Relaxed structures from a DFT study of SiH3 adsorbed on Si-terminated MnP-type RhSi(011) (axes b < a < c) precovered with 20.2 Rh per nm²

They can include metastable forms and reference structures, such as a clean host or a free molecule. Learned potentials proposed many of the starting structures, and made any amorphous part.

A slab (H3Rh80Si49), relaxed in rev-vdW-DF2 with the first 48 atoms held:
132
Lattice="13.2151 0 0 -5.5688 11.9845 0 0 0 25" pbc="T T F"
Si 12.645 1.027 6
Si 5.431 1.414 6
Si 7.949 4.023 6
Si 0.735 4.41 6
Si 3.253 7.019 6
Si 9.255 7.406 6
Si -1.443 10.016 6
Si 4.559 10.403 6
Rh 10.353 0.718 6.726
Rh 1.421 2.201 6.726
Rh 5.657 3.714 6.726
Rh 9.94 5.197 6.726
Rh 0.961 6.71 6.726
Rh 5.244 8.194 6.726
Rh -3.735 9.707 6.726
Rh 0.548 11.19 6.726
Rh 3.475 0.243 6.992
Rh 7.711 1.756 6.992
Rh -1.221 3.239 6.992
Rh 3.015 4.752 6.992
Rh 7.298 6.235 6.992
Rh -1.681 7.748 6.992
Rh 2.602 9.231 6.992
Rh 6.838 10.744 6.992
Si 3.701 2.543 7.718
Si 9.702 2.93 7.718
Si -0.995 5.539 7.718
Si 5.006 5.926 7.718
Si 7.524 8.535 7.718
Si 0.31 8.922 7.718
Si 2.828 11.531 7.718
Si -4.386 11.918 7.718
Si 0.161 2.173 8.795
Si 6.162 2.559 8.795
Si 8.68 5.169 8.795
Si 1.466 5.556 8.795
Si 3.984 8.165 8.795
Si -3.23 8.552 8.795
Si -0.712 11.161 8.795
Si 5.289 11.548 8.795
Rh 6.848 0.35 9.521
Rh 11.084 1.863 9.521
Rh 2.152 3.346 9.521
Rh 6.388 4.859 9.521
Rh -2.544 6.343 9.521
Rh 1.692 7.856 9.521
Rh 5.975 9.339 9.521
Rh -3.004 10.852 9.521
Rh 4.23 1.41 9.774
Rh 8.449 2.929 9.771
Rh -0.47 4.399 9.765
Rh 3.754 5.924 9.771
Rh 8.05 7.402 9.774
Rh -0.94 8.927 9.759
Rh 3.356 10.397 9.765
Rh 7.579 11.918 9.773
Si 1.971 1.064 10.549
Si 10.484 4.066 10.545
Si -0.291 6.728 10.527
Si 1.097 10.057 10.537
Si 9.092 0.737 10.551
Si 4.397 3.735 10.553
Si 5.788 7.061 10.552
Si 8.221 9.722 10.553
Si 5.611 0.345 11.565
Si 11.596 0.726 11.563
Si 0.911 3.325 11.561
Si 6.9 3.732 11.567
Si 9.419 6.334 11.577
Si 2.205 6.72 11.564
Si 4.732 9.33 11.56
Si -2.493 9.725 11.565
Rh -1.78 7.521 12.243
Rh 3.316 0.069 12.3
Rh 7.627 1.548 12.301
Rh -1.379 3.055 12.283
Rh 2.921 4.528 12.298
Rh 7.132 6.064 12.29
Rh 2.441 9.05 12.276
Rh 6.745 10.526 12.294
Rh 0.237 5.481 12.443
Rh -0.257 10.02 12.444
Rh 0.623 1.029 12.462
Rh 4.933 2.496 12.463
Rh 9.139 4.039 12.46
Rh 4.436 7.033 12.462
Rh 8.771 8.503 12.479
Rh 4.063 11.481 12.461
Si -1.749 5.036 13.726
Si 0.118 7.993 13.712
Si -4.494 10.995 13.733
Si 2.07 10.99 13.75
Si 2.923 2.029 13.751
Si 9.561 2.033 13.759
Si 4.854 5.055 13.764
Si 6.771 8.001 13.76
Rh 5.72 0.255 13.941
Rh 11.485 0.783 13.949
Rh 6.778 3.797 13.946
Rh 2.039 6.785 13.944
Rh 4.837 9.247 13.942
Rh 0.975 3.267 13.951
Rh 9.551 6.245 13.966
Rh -2.552 9.758 13.964
Rh -1.379 3.153 15.108
Rh 2.951 4.63 15.14
Rh 6.826 10.595 15.129
Rh 3.414 0.15 15.157
Rh 0.534 0.84 15.223
Rh 7.663 1.641 15.154
Rh 4.824 2.341 15.229
Rh 0.082 5.355 15.229
Rh 7.246 6.135 15.185
Rh -1.728 7.603 15.171
Rh 2.514 9.138 15.174
Rh -0.226 9.815 15.204
Rh 3.959 11.325 15.233
Rh 9.046 3.856 15.252
Rh 4.258 6.874 15.28
Rh 8.648 8.322 15.265
Rh 10.097 1.626 16.15
Rh 2.352 2.36 16.113
Rh 5.406 4.655 16.112
Rh 6.144 8.336 16.111
Rh -3.944 10.621 16.117
Rh 1.515 11.37 16.142
Rh -2.366 5.306 16.323
Rh 0.877 7.52 16.325
Si -1.205 7.103 17.36
H -1.504 5.342 17.738
H 0.5 7.086 17.882
H -1.699 7.681 18.649
